DFT results

According to r2SCAN-D4, the Hofmann-type MOF Ni(aminopyrazine)[Pt(CN)4] at a strain of −1.5% has a binding of SO2 of 72.9 kJ/mol, a binding of CO2 of 42.6 kJ/mol, a largest sphere that passes of 3.7 Å and an empty share of the volume of 46.7 %.
At the band alignment in G0W0 (on r2SCAN's bands) level, the (0001) surface of Tl2TiTeO6 in No. 146 shows an ionisation energy by G0W0 at the most stable face of 5.79 eV and an electron affinity by G0W0 of 2.78 eV.
According to r²SCAN, LiAlAs2O7 in No. 5 has a net moment of 0.0 μB per atom.
At the r²SCAN level, V2Si2O9 in No. 156 shows a net moment of 0.0 μB per atom.
At the DD-r2SCANH with spin-orbit coupling level, Hf(HPO3)2 in No. 164 shows a calculated band gap of 8.7 eV.
At the r2SCAN+rVV10 level, Th3N4 in No. 166 shows a density of 10.60 g/cm³, an energy above competing phases of -227 meV/atom and a cohesive energy of 7.36 eV/atom. Measurements on it find a density of 10.5 g/cm³ (rhombohedral, theoretical density).
According to r²SCAN, KLaBe4N4 in No. 125 has a calculated band gap of 2.3 eV.
According to r²SCAN, TmPdAl in No. 62 has a density of 8.78 g/cm³, an energy above competing phases of -50 meV/atom and a states at Fermi level of 0.39 per eV per atom.